Computed values

As on the Si site at the (011) twin boundary in C54 TiSi2, 1 solute atom per 1.13 nm², axes chosen with a < b < c by PBEsol (remark: not checked against measurements) → impurity segregation energy at the most favourable site with respect to a substitutional lattice site in bulk TiSi2 (negative = exothermic) -0.01 eV
N occupying the oxygen site in amorphous 3:1:1 In-Ga-Zn oxide, O site, original bond lengths 1.91 Å (Zn), 2.02 Å (In), 2.03 Å (In) by HSE06 (remark: a learned potential made the glass; not checked against measurements, and a related check on crystals missed; one site in one model) → V_O filling energy per ½N2 (charge 0 vacant, -1 occupied, εF at the CBM, negative if energy is released) 1.47 eV
Si0.5Ge0.5(100)-(2×1), with one Cl on each dimer atom, etch step Cl2(g) → 2 Cl (together on the site's own Si), with the surface's Ge-Si (the named bond) and Si-Cl parted (the first reaction of Cl2 near the Si-Ge back bond of (*Ge)(*Si)SiCl2; once the site has reacted with 1 Cl2), surface unit cell of 1.22 nm² by transition-state theory on RPBE//r2SCAN+rVV10 (remark: r2SCAN+rVV10 missed its lab check on barriers; a higher saddle may lie on the way; another bond may react more easily; includes the strain of a crowded layer; one random arrangement of the alloy) → log10 of the rate per empty site in s⁻¹ for gas-phase reactant at 1 Torr crossing the barrier at 25 °C -21.7, log10 of the rate per empty site in s⁻¹ for gas-phase reactant at 1 Torr crossing the barrier at 250 °C -11.3, log10 of the rate per empty site in s⁻¹ for gas-phase reactant at 1 Torr crossing the barrier at 600 °C -5.7
a Si dangling bond (backed by two O and one Si) near the interface of SiO2 on Si(111), 1.4 Å into the amorphous SiO2 from interface 1, total charge 0, reaction: Si• + NH3 → Si-NH2 + H by HISS (remark: one path at one site in one model; the released atom ends up bonded, not free; an end point may not be fully relaxed; more than one step, with one saddle converged; the path dips below its end; not checked against measurements) → backward barrier 1.08 eV
gaseous PdF3⁻, singlet, anion of: palladium trifluoride by B2GP-PLYP-D3(BJ)//ωB97X-D3(BJ) → Eel(S = 1) − Eel(S = 0) 0.30 eV
amorphous In-Ga-Zn oxide (In:Ga:Zn = 10:1:1), O atom (neighbours Ga at 1.91 Å (which has 3 O), Zn at 2.00 Å (5 O), In at 2.17 Å (5 O), In at 2.33 Å (5 O); 3.26 Å from the defect) at an O vacancy (charge +1; the missing O was bonded to 2 In and 1 Ga; nearest metals Ga at 2.0 Å, In at 2.3 Å, In at 2.7 Å, Zn at 3.6 Å and Ga at 3.8 Å) by HSE06 on r2SCAN geometries (remark: not checked against measurements; a learned potential made the glass; this form is never the stable one in HSE06) → contact hyperfine parameter for O-17 -48.7 MHz, ¹⁷O hyperfine principal value (smallest in magnitude) -42.7 MHz, ¹⁷O hyperfine principal value (intermediate in magnitude) -43.0 MHz, largest-magnitude principal value of the ¹⁷O hyperfine tensor -60.2 MHz
amorphous Al2O3 surface bearing 7.2 OH groups per nm², reaction O-H* + Ti(NMe2)4 → O-Ti(NMe2)3* + HNMe2 (Ti(NMe2)4 = tetrakis(dimethylamido)titanium), 1.11 nm² surface unit cell by optB88-vdW//r2SCAN+rVV10 (remark: not checked against measurements; one patch of a glass that a learned potential made; other bonds change too; the slab has a lower form) → reaction energy from the separated reactants to the separated products -2.06 eV
amorphous InGaZnO4 with a low mass density of 4.75 g cm⁻³, O atom (bonded to 2 In and 1 Ga; to 3 In and 1 Ga without the defect; 3.24 Å from the defect) at an O vacancy holding one H (charge -1; as H on metal; the missing O was bonded to 2 In, 1 Ga and 1 Zn; nearest metals Zn at 2.1 Å, Ga at 2.2 Å, In at 2.6 Å, Ga at 3.2 Å and In at 3.2 Å) by HSE06 on r2SCAN geometries (remark: such values missed their lab check; a learned potential made the glass; it may ionize in a larger cell; metals trap two of the electrons, and in HSE06 such forms are almost never as stable as charge +1; includes a lasting rearrangement of the glass) → C_Q(¹⁷O) 2.32 MHz
thermal ALD of ruthenium on Ru(0001) with RuCp(CO)2Et as the precursor and CH3CH2OH as the co-reactant, doses: 10 Pa for 2 s then 100 Pa for 10 s, with 5 s purges by a mean-field microkinetic model on r2SCAN+rVV10//rev-vdW-DF2 (worse than guessing on published processes) (remark: this model missed its lab check; the model has no sink for the precursor's carbon, so any that stays limits growth; no growth of Ru, with solid C favoured; that may be false, as this functional puts deposition too far uphill) → net Ru loading per cycle at T = 100 °C 0.00 atoms/nm², net Ru loading per cycle at T = 200 °C 0.00 atoms/nm², net Ru loading per cycle at T = 300 °C 0.00 atoms/nm², net Ru loading per cycle at T = 400 °C 0.00 atoms/nm²
reaction Cu(acac)2* → Cu(acac)* + acac* on Al-terminated θ-CuAl2(001) precovered with 15.9 Al per nm², 1.83 nm² cell, acac: acetylacetonate by harmonic transition-state theory on r2SCAN+rVV10//rev-vdW-DF2 (remark: the same calculation in rev-vdW-DF2 missed its lab check on clean surfaces' barriers; a bond is so stretched that an adsorbate may be little more than its pieces; an adsorbed state may be short-lived; it may split as it lands; the saddle is mainly another motion than the bond's breaking; may be too fast, as any rise to the separated fragments isn't counted) → log10 of the forward rate constant in s⁻¹ at 200 °C 11.9, log10 of the forward rate constant in s⁻¹ at 300 °C 12.0, log10 of the forward rate constant in s⁻¹ at 400 °C 12.1
reaction MoO2(CH3C(O)CC(CH3)O)(acac)* → MoO2(acac)* + CH3C(O)CC(CH3)O* on Mo(110), acac: acetylacetonate by harmonic transition-state theory on r2SCAN+rVV10//rev-vdW-DF2 (remark: the same calculation in rev-vdW-DF2 missed its lab check on barriers; the barrier may be too low, as DFT didn't follow the whole path; the barrier may be far too high, as the path may not begin at the reactant's lowest pose) → 300 °C reverse rate constant per site at unit coverages, log10(k/s⁻¹) -2.3
adsorbed AlI3 on Cu(111) by detailed balance with unit sticking on r2SCAN+rVV10//rev-vdW-DF2 (remark: the same calculation in rev-vdW-DF2 missed its lab check on binding energies) → log10 of the desorption rate constant in s⁻¹ at 200 °C -13.3, log10 of the desorption rate constant in s⁻¹ at 300 °C -8.1, log10 of the desorption rate constant in s⁻¹ at 400 °C -4.5